DFT results

[HSE06] SiO2 on 3C-SiC(001), O atom (bonded to 2 Si at 1.60 to 1.63 Å with an angle of 120°; at the interface) in a stack (remark: one small model of the interface): ground-state intrinsic atomic orbital (IAO) charge on the oxygen atom = -0.89 e
[HSE06] Si(001)–SiO2 interface, O atom (bonded to 1 P at 1.64 Å and 1 Si at 1.64 Å with an angle of 152°; bonded to the added P; 0.7 Å into the Si from the interface) at a Si dangling bond (backed by two Si and one O) with P in place of the Si (charge 0; 1.1 Å into the Si from the interface) in a stack (remark: one small model of the interface): ground-state intrinsic atomic orbital (IAO) charge on the oxygen atom = -0.85 e
[HSE06] amorphous Al2O3 film on a β-Ga2O3(-201) substrate, O atom (bonded to 1 H at 1.03 Å and 3 Ga at 1.92 to 2.17 Å; bonded to the added H; 5.6 Å into the β-Ga2O3 from the interface) at an O vacancy with added 2 H (charge +4; 2.5 Å into the β-Ga2O3 from the interface) in a stack (remark: one small model of the interface; the glass has partly ordered; includes a wider rearrangement of the stack; atoms move off their sites; the passivant doesn't stay bonded at the defect): ground-state intrinsic atomic orbital (IAO) charge on the oxygen atom = -0.66 e
[HSE06] a-ZrO2/a-Al2O3 stack, O atom (bonded to 3 Zr at 2.04 to 2.30 Å; 1.7 Å from the defect's centre; 5.6 Å into the amorphous ZrO2 from the interface) at an O vacancy (charge +2; 5.6 Å into the amorphous ZrO2 from the interface) in a stack (remark: one small model of the interface; includes a wider rearrangement of the stack): ground-state intrinsic atomic orbital (IAO) charge on the oxygen atom = -0.83 e
[HSE06] a-HfO2/a-In2O3 stack, O atom (bonded to 1 H at 0.97 Å and 2 In at 2.10 to 2.22 Å; bonded to the added H; 5.8 Å into the amorphous In2O3 from the interface) at an O vacancy with added 2 H (charge +4; 5.2 Å into the amorphous In2O3 from the interface) in a stack (remark: one small model of the interface; includes a wider rearrangement of the stack; an unsure alignment; the passivant doesn't stay bonded at the defect): ground-state intrinsic atomic orbital (IAO) charge on the oxygen atom = -0.75 e
[HSE06] a-HfO2/a-InGa3Zn2O8 stack, O atom (bonded to 1 Zn at 2.08 Å, 1 Hf at 2.15 Å and 1 In at 2.20 Å; 4.5 Å from the defect's centre; 1.9 Å into the amorphous InGa3Zn2O8 from the interface) at an O vacancy (charge +2; 2.0 Å into the amorphous HfO2 from the interface) in a stack (remark: one small model of the interface): ground-state intrinsic atomic orbital (IAO) charge on the oxygen atom = -0.92 e
[HSE06] a-ZrO2/a-SiO2 stack, O atom (bonded to 1 Si at 1.64 Å and 2 Zr at 2.13 to 2.23 Å; 4.9 Å from the defect's centre; 0.1 Å into the amorphous ZrO2 from the interface) at an O vacancy (charge +1; spin moment 1 μB; 2.8 Å into the amorphous ZrO2 from the interface) in a stack (remark: one small model of the interface; includes a wider rearrangement of the stack; atoms move off their sites): ground-state intrinsic atomic orbital (IAO) charge on the oxygen atom = -0.86 e